{"compound": "GeSi3", "space_group": "P-4m2", "system": "Sn on Si's site, an ordered alloy, on the 2g site with 2 Si + 2 Ge neighbours at a mean 2.38 Å", "method": "HSE06", "remark": "this method missed its lab check", "only stable charge state [e]": 0.00}
{"compound": "CuAu-ordered GaAlAs2", "space_group": "P-4m2", "system": "B on Ga's site, an ordered alloy", "method": "r²SCAN with HSE06 band edges", "only stable charge state [e]": 0.00}
{"compound": "rhombohedral Sb2Te3", "space_group": "R-3m", "system": "S on Te's site, on the 6c site with 3 Sb neighbours at a mean 3.00 Å", "method": "DD-RSH-CAM", "remark": "this method missed its lab check", "only stable charge state [e]": 0.00}
{"compound": "alpha-arsenic telluride", "system": "point defect Al_{As}, on the 4i site with 6 Te neighbours at a mean 2.88 Å", "method": "r²SCAN+rVV10 with HSE06 band edges", "remark": "a further charge may be stable; this method missed its lab check", "only stable charge state [e]": 0.00}